Calculated properties

According to WC, full-Heusler Co2VSi (lattice parameters set to Co2FeSi values) has a net spin moment of 0.67 Bohr magnetons per atom. At the r2SCAN level, intermetallic Fe2Co5 (I4/mmm, No. 139) (biaxially strained by -1.5% in the (001) plane, cell otherwise fixed) shows a net spin moment of 2.05 Bohr magnetons per atom.